DFT results

HSE06 hybrid DFT gives TlSbO$_3$ [R$\bar{3}$, No. 148] a calculated E$_g$ of 3.27 eV.

r2SCAN meta-GGA predicts that NaWO$_3$ [P4/mbm, No. 127] has a shear modulus G of 112 GPa and an E of 273 GPa.